Crystal  Symmetry  System  Functional  Result
Nb2Co2Cu  P4/mbm  -  PET-OMat-S (machine-learned potential)  formation energy 0.0 eV/atom
cubic PtAg3(311) slab  Pm-3m  7.3 Å film  optB88-vdW  work function 4.8 eV